| Compound | System | Functional | Remark | ⁶⁷Zn C_Q [MHz] |
|---|---|---|---|---|
| InGaZnO4 (amorphous) | Zn atom (bonded to 4 O; 3.91 Å from the defect) at an O vacancy (charge +2; the missing O was bonded to 2 Ga and 1 Zn; nearest metals Zn at 1.8 Å, Ga at 2.2 Å, Ga at 2.3 Å, Zn at 2.9 Å and Zn at 3.4 Å) | LAK on r2SCAN geometries | such values missed their lab check; a learned potential made the glass | 21.4 |